First-principles data

- pyrite-type FeTe2(001) slab in Pa-3, cubic, 12.4 Å film: HISS calculated smallest valence-to-conduction band gap at the same k-point 1.888 eV
- gamma-Ge3N4: r2SCAN+rVV10 calculated widest band gap in the vicinity of the Fermi level 2.650 eV, calculated HOMO-LUMO gap 2.650 eV
- Ba3GaO5 in I4/mcm, F substituting for O (14-fold site), 1 in 20: GGA-PBEsol N(E) within ~0.4 eV of E_F 0.938 states/eV per atom
- monoclinic Hf3NbTi2C6 in C2/m, monoclinic, neutral Nb on the Hf site (Nb_Hf) (site 1 of 2), 24-atom cell, from the pure elements: GGA-PBEsol ΔE_f 0.6 eV
- damiaoite (PtIn2): PBEsol+SOC N(E) within ~0.4 eV of E_F 0.395 states/eV per atom
- orthorhombic HgSe in Pnma, orthorhombic: rev-vdW-DF2 effective mass of electrons 0.25 m_e; vs lab value: HgSe (zinc blende, F-43m): electron mass = 0.03 m_e
- rhombohedral Ti3Mo3Al2 in R32, rhombohedral, W substitutional on Mo (W_Mo), 1 in 12: r²SCAN N(E) within ~0.4 eV of E_F 1.004 states/eV per atom
- orthorhombic Hf2Ti2N in Cmmm, orthorhombic: HSE (remark: doubtful: it includes the strain energy of another functional's geometry) E_f -0.8 eV per atom
- Ca3PdGa3Ge2 in P31m: r2SCAN+D3(BJ)-ATM N(E) within ~0.4 eV of E_F 0.306 states/eV per atom
- monoclinic PtPd2Au(11-20) slab in C2/m, monoclinic, 5.6 Å film: r²SCAN surface energy per unit area 1.7 J/m^2
- monoclinic Ta2Nb9 in C2/m, monoclinic: HSEsol calculated E_g 0.0 eV
- trigonal Hf2CN4(11-20) slab in P-3m1, trigonal, 5.3 Å film: HSE surface energy per unit area 1.4 J/m^2
- YRuO3 in Pnma, (001) surface, 10.2 Å film: r²SCAN N(E) within ~0.2 eV of E_F 0.227 states/eV per atom, spin polarisation in the vicinity of the Fermi level -98.49 %
- tetragonal Zn2SnGeP4 in I-4, tetragonal: HSE calculated E_g 2.0 eV
- cubic TiTaFeCo in F-43m, cubic: r²SCAN net magnetization 0.5 μ_B/atom
- V6CrOs4Ru in Imm2: PET-OMat-S (machine-learned potential) E_f -0.3 eV per atom
- Sr2Pd in I4/mcm, (101) surface, 12.7 Å film: TASK E_vac − E_F 2.1 eV
- tetragonal CoPt2Cu(100) slab in I4/mmm, tetragonal, 7.6 Å film: r²SCAN surface energy per unit area 1.9 J/m^2
- Pt9ZnIn2 in P4/mmm, Cd substituting for In, 1 in 4: MS1 N(E) within ~0.4 eV of E_F 0.708 states/eV per atom
- TaW2MoP4 in P-6m2, (11-20) surface, 4.8 Å film: optB88-vdW (remark: doubtful: it includes the strain energy of another functional's geometry) surface energy per unit area 2.3 J/m^2
- tetragonal LaIrGeN(100) slab in P4/nmm, tetragonal, 12.1 Å film: HSE E_vac − E_F 3.2 eV
- Ir, substitutional Ge impurity (Ge_Ir), 1 in 27: MACE-MPA-0 (machine-learned potential) substitution energy 0.5 eV
- KCr4O8 in I4/m, Fe substituting for Cr, 12.5% Fe: r²SCAN cell length a 9.718 angstrom, cell length c 2.933 angstrom
- orthorhombic TeOF2 in Pca21, orthorhombic, N substitutional on O (N_O), 25% N: B3LYP (remark: doubtful) calculated widest band gap in the vicinity of the Fermi level 2.170 eV